* CsHg2Cl5 (space group P21/m): r2SCAN+rVV10 energy above hull 1 meV/atom, cohesive energy 2.36 eV/atom, density 5.09 g/cm³, formation energy with spin-orbit coupling -1.257 eV/atom
* strontium telluride (space group No. 194): r2SCAN+rVV10 energy above hull 66 meV/atom, cohesive energy 4.20 eV/atom, density 4.77 g/cm³, formation energy with spin-orbit coupling -1.966 eV/atom [observed: SrTe (Fm-3m): cohesive energy 165 kcal/mol; SrTe (rock-salt, Fm-3m): density 4.83 g/cm³]
* Y2NiB10 (space group Pbam): r²SCAN volume 9.8 Å³ per atom
* RbSnSbTe3 (space group No. 11), 121Sb Mössbauer resonance: r2SCAN+rVV10 isomer shift against InSb (Sb) -7.03 mm/s, quadrupole coupling (Sb) 1.10 mm/s, field gradient Vzz (Sb) -2.50 ×10²¹ V/m², field gradient's asymmetry (Sb) 0.67
* Cu5Au6In (space group P2/m): r²SCAN electrons per atom (filled shells, In 5p) 2.7, band centre from the Fermi level (filled shells, In 5p) -4.28 eV
* CdGa4As4S (space group No. 160): HSE06 computed band gap 1.24 eV
* Mg2CuAg5 (space group No. 55): r²SCAN mean Bader basin volume (Mg) 6.0 Å³, mean Bader basin volume (Cu) 16.4 Å³, mean Bader basin volume (Ag) 21.1 Å³
* Tl2Mn2TiTe6 (space group C2/m): r2SCAN+rVV10 mean Bader charge (Tl) 0.46 e, mean Bader charge (Mn) 0.95 e, mean Bader charge (Ti) 1.53 e, mean Bader charge (Te) -0.73 e
* IrBe2 (space group Cmcm): r²SCAN nearest neighbours (Be–Be) 2.33 Å, nearest neighbours (Ir–Be) 2.35 Å
* CaMg2Cu3 (space group P63/mmc): r²SCAN interband ε2 (3 eV) 6.0, interband ε2 (5 eV) 3.3
* Cr5Sb4 (space group No. 87): r²SCAN mean Bader charge (Cr) 0.58 e, mean Bader charge (Sb) -0.72 e
* BaZn3Al3 (space group No. 11): r²SCAN volume 20.8 Å³ per atom
* guanine (space group No. 14): r2SCAN+rVV10 electron mass (at 32° from the normal to the bc plane) 1.2 m_e, electron mass (at 16° from [10−1]) 2.8 m_e, electron mass (along b) 34 m_e
* V5Ge2As (space group No. 140): r²SCAN formation energy -0.39 eV per atom
* CoSeS (space group No. 31): r²SCAN log moment slope with log volume 1.02, hydrostatic bulk modulus 108 GPa
* ScAuSi (space group No. 186): r²SCAN states at Fermi level with spin-orbit coupling 0.14 per eV per atom